DFT results

Br<sub>5</sub>InNa<sub>4</sub> [I4/m], (1 0 0)-oriented surface, 9.6 Å film; r²SCAN+D4; calculated E<sub>g</sub>^dir: 3.677 eV
AgCl<sub>6</sub>InRb [C2], Ag<sub>i</sub><sup>0</sup>, 27-atom cell; PBEsol; greatest distance moved by any host atom: 0.461 Å
Mo<sub>2</sub>NbS<sub>10</sub>Ta<sub>2</sub> [P1], I<sub>S</sub> (site 5 of 10), 1 in 20; MACE-MPA-0 (machine-learned potential) (remark: doubtful: it includes the strain energy of another functional's geometry); substitution energy: 0.8 eV
AgNiO<sub>4</sub>Pt [Imma]; r²SCAN; DOS within ~0.4 eV of E<sub>F</sub>: 0.223 states/eV per atom; spin polarization P close to the Fermi level: 64.13 %; largest atomic spin magnetic moment: 1.050 μB
C<sub>2</sub>Sb<sub>2</sub>Ti<sub>3</sub>V [P3m1], (11-20)-oriented surface, 6.4 Å film; r²SCAN+SOC (remark: doubtful: it includes the strain energy of another functional's geometry); surface energy γ: 1.7 J m⁻²
Ba<sub>5</sub>Bi<sub>3</sub>O [Fmmm]; LDA; DOS within ~0.4 eV of E<sub>F</sub>: 0.280 states/eV per atom
Hf<sub>5</sub>MoN<sub>6</sub> [P-62m], (10-10)-oriented surface, 13.8 Å film; r²SCAN+SOC; DOS within ~0.2 eV of E<sub>F</sub>: 0.399 states/eV per atom
Co8N [Fm-3m], (111) surface, 16.4 Å film; HSE06 (remark: doubtful: the cells may be in different spin or electronic states, so their differences needn't come from the stated change); DOS within ~0.2 eV of E<sub>F</sub>: 0.191 states/eV per atom; spin polarization P close to the Fermi level: 38.26 %; largest atomic spin magnetic moment: 2.191 μB
ordered Hg<sub>0.2</sub>Zn<sub>0.8</sub>S<sub>0.6</sub>Te<sub>0.4</sub> [R3m], (11-20)-oriented surface, 8.1 Å film; HSE12; ionisation energy: 6.2 eV
CoFeMnV [F-43m], Co<sub>V</sub><sup>0</sup>, 32-atom cell; r²SCAN (remark: doubtful); mean outward displacement of first-shell atoms from the defect site: -0.039 Å; greatest distance moved by any host atom: 0.042 Å
IrGe2 [Fm-3m], Ga substituting for Ge, 1 in 16; PBEsol; substitution energy: -0.1 eV
SnTi<sub>2</sub>V [P4/mmm]; mBEEF; DOS within ~0.2 eV of E<sub>F</sub>: 0.727 states/eV per atom; average Fermi velocity: 3.249 10⁵ m/s
AuC<sub>2</sub>Na [P4/mmm], (1 1 0)-oriented surface, 13.1 Å film; HSE06; surface energy γ: 0.2 J m⁻²
CoNbTe<sub>2</sub> [P3m1], freestanding sheet, 3 layers; LDA; energy of cleavage: 0.4 J m⁻²
NiAgCu2Al6 [P3m1], Mn substituting for Ni, 1 in 4; MACE-MPA-0 (machine-learned potential); substitution energy: 1.0 eV
W3Ni2N [P4132], neutral N-on-Ni antisite, 24-atom cell; HSE06; DOS within ~0.4 eV of E<sub>F</sub>: 0.386 states/eV per atom